Calculated properties

Calculations on the calcium titanium tungsten oxide CaTi2WO8 (C2/m) with DFT-PBEsol yield a bulk modulus of 83 GPa. Calculations on Mg5S4Se (I4/mmm) with SG4 yield a bulk modulus of 77 GPa. With rVV10, we obtain for the copper titanium telluride Cu2TiTe3 (P2_1/m) a bulk modulus of 29 GPa. With rigid-ion Morse (force field), we obtain for Zn4Si3GeO12 (P-1) a bulk modulus of 236 GPa. With Stillinger-Weber (force field), we obtain for Cd3Zn2Te3Se2 (Cm) a bulk modulus of 53 GPa. Calculations on the hafnium aluminum carbide HfAlC2 (P4/mmm) with PET-OMat-S (machine-learned potential) yield a bulk modulus of 199 GPa. Calculations on the radium magnesium sulfide RaMg2S3 (Immm) with PET-MAD-S 1.6 (machine-learned potential) yield a bulk modulus of 57 GPa. Calculations on the Sc-Zr-Ru compound ScZr3Ru4 (R-3m) with MACE-MPA-0 (machine-learned potential) yield a bulk modulus of 179 GPa. Calculations on Mg2GaAl2 (P2/m) with PET-MAD-S 1.6 (machine-learned potential) (remark: doubtful) yield a bulk modulus of 54 GPa. With DFT (r2SCAN), we obtain for Sr5N2S2 (C2/m) a bulk modulus of 52 GPa. Calculations on the yttrium bismuth selenide YBiSe (P4/nmm) with DFT-PBEsol yield a bulk modulus of 69 GPa. With PET-MAD-S 1.6 (machine-learned potential), we obtain for Nb2Mo7W5 (Pm) a bulk modulus of 195 GPa. Calculations on the Zr-Pt-Cu compound Zr4PtCu (I422) with EAM (force field) yield a bulk modulus of 120 GPa. With MACE-MPA-0 (machine-learned potential), we obtain for CdSnGe2O6 (C2/c) a bulk modulus of 57 GPa. With PET-OMat-S (machine-learned potential), we obtain for the Ti-Mo-Ni compound Ti3MoNi2 (P4/mmm) a bulk modulus of 155 GPa. Calculations on ordered PdIn0.5Al0.5 (P4/mmm) with PET-OMat-S (machine-learned potential) yield a bulk modulus of 119 GPa. Calculations on Ni3Au2CuSn6 (P-3m1) with PET-OMat-S (machine-learned potential) yield a bulk modulus of 92 GPa. With DFT-PBEsol, we obtain for Li8Te3SeO16 (P2) a bulk modulus of 73 GPa. Calculations on the La-Ir-Au compound La2Ir2Au (P2/m) with DFT (r2SCAN) yield a bulk modulus of 97 GPa. Calculations on the Ca-Ag-Ga compound Ca2AgGa5 (Cmcm) with DFT-PBEsol yield a bulk modulus of 59 GPa. Calculations on the palladium selenide Pd5Se (P-1) with DFT-PBEsol yield a bulk modulus of 177 GPa. With DFT (r2SCAN), we obtain for CdC2N2S2 (C2/c) a bulk modulus of 16 GPa. Calculations on Zr6C5O (C2/m) with DFT (r2SCAN) yield a bulk modulus of 227 GPa. Calculations on the strontium iron osmium oxide SrFeOsO6 (P312) with SevenNet-l3i5 (machine-learned potential) yield a bulk modulus of 80 GPa. Calculations on the Ru-Rh-Co compound Ru3Rh3Co2 (R-3m) with DFT-PBEsol yield a bulk modulus of 285 GPa. With DFT-PBEsol, we obtain for CaFeNiSi2 (I-4m2) a bulk modulus of 122 GPa. With DFT-PBEsol, we obtain for Zr3TaSi2 (Fmm2) a bulk modulus of 156 GPa. With PET-OMat-S (machine-learned potential), we obtain for Ni2Al5 (C2/c) a bulk modulus of 108 GPa. With DFT-PBEsol, we obtain for the hafnium tantalum antimonide Hf3TaSb4 (R3) a bulk modulus of 130 GPa. Calculations on the potassium thallium copper chloride KTlCu2Cl4 (I222) with DFT-PBEsol yield a bulk modulus of 15 GPa. Calculations on the rubidium silver gold hydride Rb2AgAuH6 (I4/mmm) with DFT-PBEsol yield a bulk modulus of 17 GPa. With PET-OMat-S (machine-learned potential), we obtain for the Zr-Ag-In-Sn compound Zr2Ag2InSn3 (Fmmm) a bulk modulus of 80 GPa.